DFT results

- vacancy-ordered double perovskite Cs2SnCl6: r²SCAN formation energy -1.78 eV/atom
- paraelectric hexagonal YMnO3: LDA formation energy -2.87 eV/atom
- orthorhombic Sc2GaN3 (Immm, orthorhombic): PET-MAD-S 1.6+D3(BJ) (machine-learned potential) formation energy -1.59 eV/atom
- tetragonal NiPd (P4/nmm, tetragonal), 4/4 SL: PBE formation energy 0.03 eV/atom
- trigonal AlGa2P3 (P3m1, trigonal): PBEsol formation energy -0.46 eV/atom
- antiperovskite CdCNi3: optB88-vdW (remark: doubtful: it includes the strain energy of another functional's geometry) formation energy -0.02 eV/atom
- hexagonal Hf2MoWN4 (P-6m2, hexagonal), 2/2 SL: PET-MAD-S 1.6 (machine-learned potential) formation energy -1.02 eV/atom
- chalcopyrite AgGaSe2 (I-42d): r²SCAN formation energy -0.54 eV/atom; vs lab value: formation enthalpy -239.4 kJ/mol (298 K, EMF)